Crystal & Space group & System & Method & Remark & Result \\
\hline
amorphous oxide of In and Zn in the atomic ratio 1:3 & - & Zn atom (neighbours O at 1.95, 2.02 and 2.15 Å; H at 1.63 Å; nearest metal Zn at 3.09 Å; 1.63 Å from the defect) at two interstitial H from a split H2 (charge 0; as one H on metal and a hydroxyl; the metals nearest to either H are Zn at 1.6 Å, Zn at 1.7 Å, Zn at 2.5 Å, Zn at 2.5 Å and In at 2.7 Å) & r2SCAN ΔSCF & not checked against measurements; a learned potential made the glass; includes a lasting rearrangement of the glass & XPS chemical shift ΔE$_b$ of the Zn 2p level relative to its mean in the defect-free film 0.25 eV \\
amorphous In-Ga-Zn-O (In:Ga:Zn = 2:1:2) & - & Zn atom (neighbours O at 1.90, 1.95, 2.04 and 2.10 Å; nearest metal Zn at 3.03 Å), quenched sample no. 5, free of defects & HSE06 ΔSCF on r2SCAN geometries & not checked against measurements; a learned potential made the glass & XPS chemical shift ΔE$_b$ of the Zn 2p level relative to its mean in the defect-free film 0.23 eV \\
amorphous oxide of In and Zn in the atomic ratio 1:5 & - & Zn atom (with a share of the trapped electrons; neighbours O at 1.99, 2.02 and 2.05 Å; nearest metal In at 2.74 Å; 3.77 Å from the defect) at interstitial H (charge -1; as a hydroxyl; nearest metals Zn at 2.4 Å, Zn at 2.5 Å, Zn at 2.7 Å, Zn at 2.8 Å and In at 2.8 Å) & HSE06 ΔSCF on r2SCAN geometries & not checked against measurements; a learned potential made the glass; it may ionize in a larger cell; metals trap two of the electrons, and in HSE06 such forms are almost never as stable as charge +1; includes a lasting rearrangement of the glass; without the cell's charged background, about 0.2 eV higher per unit of positive charge & XPS chemical shift ΔE$_b$ of the Zn 2p level relative to its mean in the defect-free film -0.11 eV \\
amorphous oxide of Ga and Zn in the atomic ratio 5:1 & - & Zn atom (neighbours O at 1.86, 1.87, 2.11 and 2.42 Å; nearest metal Ga at 2.81 Å; 2.44 Å from the defect) at an O vacancy (charge +2; the missing O was bonded to 2 Ga and 1 Zn; nearest metals Ga at 1.8 Å, Zn at 2.4 Å, Ga at 2.5 Å, Ga at 3.2 Å and Ga at 3.5 Å) & LAK ΔSCF on r2SCAN geometries & not checked against measurements; a learned potential made the glass; without the cell's charged background, about 0.2 eV higher per unit of positive charge & XPS chemical shift ΔE$_b$ of the Zn 2p level relative to its mean in the defect-free film 0.87 eV \\
amorphous oxide of Ga and Zn in the atomic ratio 1:5 & - & Zn atom (neighbours O at 1.90, 1.92, 1.92 and 2.03 Å; nearest metal Zn at 2.88 Å; 2.3 Å from the defect) at interstitial H (charge +1; as a hydroxyl; nearest metals Zn at 2.3 Å, Zn at 2.3 Å, Zn at 2.4 Å, Zn at 2.6 Å and Zn at 2.9 Å) & r2SCAN ΔSCF & not checked against measurements; a learned potential made the glass; without the cell's charged background, about 0.2 eV higher per unit of positive charge & XPS chemical shift ΔE$_b$ of the Zn 2p level relative to its mean in the defect-free film -0.22 eV \\
amorphous HfO2 on amorphous In3GaZn2O8 & - & Zn atom (bonded to 4 O at 1.90 to 2.12 Å; 2.1 Å from the defect's centre; 5.5 Å into the amorphous In3GaZn2O8 from the interface) at an O vacancy (charge +2; 4.0 Å into the amorphous In3GaZn2O8 from the interface) in a stack & PBEsol ΔSCF on HSE06 geometries & atoms' shifts narrowly missed their lab check; one small model of the interface; atoms move off their sites; the defect has rebonded away from its first site & Zn 2p chemical shift from the average binding energy in the bulk-like region of the amorphous In$_3$GaZn$_2$O$_8$ in the absence of the defect 0.52 eV; initial-state Zn 2p CLS vs. the mean line of the defect-free a-In$_3$GaZn$_2$O$_8$ interior 0.54 eV; core-hole screening part of the zinc 2p XPS peak shift from the mean position inside the defect-free amorphous In$_3$GaZn$_2$O$_8$ layer -0.02 eV \\
amorphous oxide of In and Zn in the atomic ratio 1:2 & - & Zn atom (neighbours O at 1.97, 2.00, 2.16 and 2.17 Å; H at 1.76 Å; nearest metal Zn at 2.66 Å; 1.76 Å from the defect) at an O vacancy holding one H (charge -1; as H on metal; the missing O was bonded to 2 In and 2 Zn; nearest metals Zn at 1.9 Å, In at 1.9 Å, Zn at 2.4 Å, In at 2.6 Å and Zn at 3.0 Å) & r2SCAN ΔSCF & not checked against measurements; a learned potential made the glass; it may ionize in a larger cell; metals trap two of the electrons, and in HSE06 such forms are almost never as stable as charge +1; without the cell's charged background, about 0.2 eV higher per unit of positive charge & XPS chemical shift ΔE$_b$ of the Zn 2p level relative to its mean in the defect-free film -0.07 eV \\
amorphous Ga-Zn oxide (Ga:Zn = 1:1) & - & Zn atom (neighbours O at 1.93, 1.98, 2.23 and 2.36 Å; H at 1.69 Å; nearest metal Zn at 2.74 Å; 1.69 Å from the defect) at interstitial H (charge -1; as H on metal; nearest metals Zn at 1.7 Å, Zn at 1.7 Å, Zn at 2.8 Å, Zn at 3.1 Å and Ga at 3.2 Å) & HSE06 ΔSCF on r2SCAN geometries & not checked against measurements; a learned potential made the glass; usually not the lowest form at this charge; without the cell's charged background, about 0.2 eV higher per unit of positive charge & XPS chemical shift ΔE$_b$ of the Zn 2p level relative to its mean in the defect-free film -0.02 eV \\
amorphous In-Ga-Zn-O (In:Ga:Zn = 3:1:2) & - & Zn atom (with a share of the trapped electrons; neighbours O at 1.90, 2.08 and 2.35 Å; nearest metal Ga at 2.42 Å; 2.07 Å from the defect) at an O vacancy holding one H (charge -1; as H on metal; the missing O was bonded to 1 In, 1 Ga and 2 Zn; nearest metals Ga at 2.0 Å, Zn at 2.1 Å, Zn at 2.1 Å, In at 2.5 Å and Ga at 3.3 Å) & HSE06 ΔSCF on r2SCAN geometries & not checked against measurements; a learned potential made the glass; it may ionize in a larger cell; metals trap two of the electrons, and in HSE06 such forms are almost never as stable as charge +1; without the cell's charged background, about 0.2 eV higher per unit of positive charge & XPS chemical shift ΔE$_b$ of the Zn 2p level relative to its mean in the defect-free film -0.14 eV \\
amorphous In-Ga-Zn-O (In:Ga:Zn = 1:3:6) & - & Zn atom (with a share of the trapped electrons; neighbours O at 2.00, 2.04 and 2.09 Å; nearest metal Ga at 2.37 Å; 5.36 Å from the defect) at an O vacancy holding one H (charge -1; as H on metal; the missing O was bonded to 2 Ga and 2 Zn; nearest metals Zn at 1.8 Å, Zn at 2.2 Å, Ga at 2.7 Å, Ga at 3.1 Å and Ga at 3.4 Å) & HSE06 ΔSCF on r2SCAN geometries & not checked against measurements; a learned potential made the glass; it may ionize in a larger cell; metals trap two of the electrons, and in HSE06 such forms are almost never as stable as charge +1; without the cell's charged background, about 0.2 eV higher per unit of positive charge & XPS chemical shift ΔE$_b$ of the Zn 2p level relative to its mean in the defect-free film -0.18 eV \\
zinc-blende ZnS & F$\bar{4}$3m, no. 216 & interstitial H, charge -1, atom: Zn with 1 H at 1.78 Å, 4 S at 2.35 to 2.67 Å and 1 Zn at 2.99 Å, 1.8 Å from the defect & HSE06 ΔSCF on r2SCAN geometries & such values missed their lab check, which had only other elements & Zn 2p core-level shift (CLS) referenced to the ideal bulk crystal -0.85 eV \\
amorphous In-Ga-Zn oxide (In:Ga:Zn = 10:1:1) & - & Zn atom (neighbours O at 2.01, 2.02, 2.03, 2.08 and 2.44 Å; nearest metal Zn at 2.79 Å), defect-free, quenched sample 6 & r2SCAN ΔSCF & not checked against measurements; a learned potential made the glass & XPS chemical shift ΔE$_b$ of the Zn 2p level relative to its mean in the defect-free film 0.04 eV \\